1. hexagonal AlTi3N2(10-10) surface (P6_3/mmc, No. 194), terminated by 0.5 Al (out of AlTi), with Ti (out of TiN), N (out of TiN), Al0.5Ti (out of AlTi) and TiN beneath: r2SCAN meta-GGA specific surface energy 1.79 J/m2
2. BaLa2ZnS5 (I4/mcm), (101) surface, ending in half a plane of S over S and La: r2SCAN meta-GGA specific surface energy 0.70 J/m2
3. orthorhombic Gd4GeO8(110) surface (Pnma, No. 62), Gd-terminated, with O, O, O, 2 O, Gd, GdO, Ge, GdO, O, O, GdO, Ge, GdO, Gd, 2 O, O, O, O, Gd, Gd, O, O, O, 2 O and Gd beneath: r2SCAN meta-GGA vertical relaxation of surface gadolinium (negative towards the centre of the slab) -0.12 Å
4. monoclinic Ba2BiIr3O12(001) surface (C2/m, No. 12), O-terminated, with Ir beneath and, on the other side, Ba-terminated, with 2 O beneath: r2SCAN meta-GGA mean specific surface energy 0.78 J/m2, azimuthally averaged mean surface stress (tensile > 0) -1.7 N/m
5. brannerite-type copper(II) metavanadate(110) surface (C2/m, No. 12), O-terminated, with O and V beneath, from the bulk band edges: HSE06 hybrid DFT ionization potential (IP) 8.41 eV
6. cubic Sc6Sn2C(110) surface (Fm-3m, No. 225), terminated by a half layer of Sc, with Sc2Sn2C beneath: r2SCAN meta-GGA vertical relaxation of surface scandium (negative towards the centre of the slab) -0.06 Å
7. orthorhombic TaVO5(100) surface (Pnma, No. 62), O-terminated, with V beneath, from the bulk band edges: HSE06 hybrid DFT EA 5.93 eV
8. orthorhombic GeVO4(110) surface (Cmmm, No. 65), O-terminated, with Ge beneath, from the bulk band edges: r²SCAN+U ionization potential (IP) 7.73 eV